First-principles data

ωB97X-D3(BJ) run on gaseous Mg(SiH3)2, name: bis(silyl)magnesium finished: distance between the central Mg atom and a coordinating Si atom = 2.560 Å, Si–Mg–Si interatomic angle = 180 deg